Simulation summary

According to PBE, an atomically thin sheet of SnSTe has a density of states within about 0.4 eV of the Fermi level of 0.238 states/eV per atom.

At the revTPSS level, Si3GeSn2 (P3m1) shows a density of states within about 0.4 eV of the Fermi level of 0.050 states/eV per atom.